PBE0-D3(BJ) predicts that gaseous AlMe3(NCMe) (NCMe: acetonitrile) has a d_Al-C (central atom-ligand bond) of 1.977 Å, a d_Al-N (central atom-ligand bond) of 2.058 Å, an intrinsic atomic orbital (IAO) charge of the central Al atom of 1.07 e and a Bader partial charge on the Al centre of 2.36 e.
ωB97X-D3(BJ) gives gaseous AlMePh (name: methyl(phenyl)aluminium) an Al–C distance (center to ligand) of 1.967 Å and a ∠C–Al–C of 116 deg.
PBE0-D3(BJ) predicts that gaseous AlEt3(NMe3) has a d_Al-C (central atom-ligand bond) of 1.994 Å, a d_Al-N (central atom-ligand bond) of 2.085 Å, an intrinsic atomic orbital (IAO) charge of the central Al atom of 0.99 e and a Bader partial charge on the Al centre of 2.33 e.
ωB97X-D3(BJ) gives the reactant complex of the gas-phase ligand exchange Ir(CH2CHCH2)(CO)3 + AlCl3 → IrCl(CO)3 + Al(CH2CHCH2)Cl2 (singlet) an aluminum–carbon distance for the bond that the reaction forms of 2.97 Å and a MBO(Al–C) for the bond formed during the reaction of 0.05.
PBE0-D3(BJ) gives gaseous AlMeCl2(NCMe) (NCMe: acetonitrile) a d_Al-C (central atom-ligand bond) of 1.940 Å, a d_Al-Cl (central atom-ligand bond) of 2.132 Å, a d_Al-N (central atom-ligand bond) of 2.002 Å, an intrinsic atomic orbital (IAO) charge of the central Al atom of 1.02 e and a Bader partial charge on the Al centre of 2.41 e.
ωB97X-D3(BJ) predicts that the reactant complex of the gas-phase ligand exchange Ru(EtCp)(dmpd) + Al(CH3)3 → Ru(dmpd)(CH3) + Al(EtCp)(CH3)2 (singlet; dmpd: 2,4-dimethylpentadienyl) has an aluminum–carbon distance for the bond that the reaction forms of 2.95 Å and a MBO(Al–C) for the bond formed during the reaction of 0.00.
ωB97X-D3(BJ) gives the insertion reaction AlH(CH3)2 + SiH2 → AlH(SiH2CH3)(CH3) in the gas phase a distance in the product between the formerly bonded Al and C atoms of 3.62 Å, an Al-C Mayer BO (cleaved bond, product) of 0.00, a length of the newly formed Al–Si bond in the product of 2.44 Å, a Mayer bond order (MBO) of the newly formed Al–Si bond in the product of 0.92, a length of the newly formed Si–C bond in the product of 1.89 Å and a Mayer bond order (MBO) of the newly formed Si–C bond in the product of 1.10.
ωB97X-D3(BJ) predicts that the protolytic elimination of C2H6 from Al(C2H5)3 + HCl to form Al(C2H5)2Cl in the gas phase has a reacting Al-C bond length in reactant 1 of 1.96 Å, a Mayer bond order (MBO) of the reactive Al–C bond in the first reactant of 1.03, a Hirshfeld partial charge on the Al atom of the first reactant of 0.57 e, a H–Cl bond length (reacting bond, second reactant) of 1.28 Å and a MBO(H–Cl) for the reacting bond in the second reactant of 0.99.